Computed values

When an O atom (bonded to 1 Ga and 3 Zn at 1.84 to 2.10 Å) in InGaZnO$_{4}$ (amorphous, quench rate = 3 K/ps) (defect-free quenched configuration #3) is calculated with DFT (r2SCAN) (remark: such values missed their lab check; a learned potential made the glass), the ¹⁷O quadrupolar coupling constant C_Q is -2.86 MHz and the asymmetry parameter η of the electric field gradient tensor is 0.17.